r2SCAN (VASP) predicts that As_C at the (111) intrinsic stacking fault in carbon (Fd-3m) (charge 0, with its carrier, as in a heavily doped crystal, relative to its site in the bulk) (remark: not checked against measurements) has a relative energy of the site with local hexagonal stacking at a distance of 0.3 Å from the middle of the fault of -0.253 eV, a relative energy of the site with local hexagonal stacking at a distance of 1.8 Å from the middle of the fault of -0.106 eV, a site energy at 2.3 Å from the fault center (cubic stacking) of -0.007 eV, a site energy at 3.9 Å from the fault center (cubic stacking) of 0.123 eV and a site energy at 10.1 Å from the fault center (cubic stacking) of 0.002 eV.